{"compound": "aluminum arsenide", "space_group": "F-43m, no. 216", "system": "Al primary knock-on atom (PKA), individual trajectory, 144-atom cell, T = 0 K, struck atom bound to 4 As atoms and given 9.09 eV of kinetic energy, directed about 3° from [-1-1-1] and 68° from the direction of a bonding partner, As atom 4.2 Å forward along the recoil axis at a lateral offset of 2.1 Å", "method": "r2SCAN molecular dynamics", "PKA displacement magnitude Δr(t = 36.08 fs) [Å]": 2.44, "PKA displacement magnitude Δr(t = 54.34 fs) [Å]": 3.20, "PKA displacement magnitude Δr(t = 83.95 fs) [Å]": 3.95, "PKA displacement magnitude Δr(t = 122.91 fs) [Å]": 4.75, "PKA displacement magnitude Δr(t = 181.35 fs) [Å]": 4.78, "PKA displacement magnitude Δr(t = 273.87 fs) [Å]": 5.13}
{"compound": "tungsten diselenide", "system": "W primary knock-on atom (PKA), 2H phase, Se coordination 6, 150 atoms, 0 K, r2SCAN+rVV10 a and c, Miller-Bravais recoil direction [0.69 0.31 -1 -0.51], 31° from the nearest bond, impact parameter 1.3 Å relative to the Se atom 2.2 Å ahead, one trajectory, recoil energy 27.1 eV", "method": "r2SCAN molecular dynamics", "PKA displacement magnitude Δr(t = 96.69 fs) [Å]": 2.91, "PKA displacement magnitude Δr(t = 139.27 fs) [Å]": 3.64, "PKA displacement magnitude Δr(t = 209.97 fs) [Å]": 4.18, "PKA displacement magnitude Δr(t = 315.87 fs) [Å]": 3.80, "PKA displacement magnitude Δr(t = 476.4 fs) [Å]": 2.97, "PKA displacement magnitude Δr(t = 707.81 fs) [Å]": 2.81}